DFT results

formula & symmetry & case & method & remark & result \\
\hline
H-covered GaN(000-1) surface & - & neutral Ca atom on Ga's site, θ_H = 0.75 ML, cell area 1.05 nm² & r²SCAN+rVV10 & includes a rearrangement of the surface; the polar slab has an unscreened field & QTAIM charge of the Ca atom in the fourth atomic layer 1.44 e \\
α-AlF$_{3}$ & R-3c & calcium substituting for aluminum & r²SCAN & - & Bader charge on Ca for defect charge state q = -1 1.67 e \\
rutile GeO2 & P42/mnm & Ca on Ge's site & r²SCAN & - & Bader charge on Ca for defect charge state q = -2 1.55 e \\
AlIn$_{3}$As$_{4}$ & P-43m & calcium substituting for indium, atomically ordered alloy & r²SCAN+rVV10 & - & Bader charge on Ca for defect charge state q = -1 1.42 e \\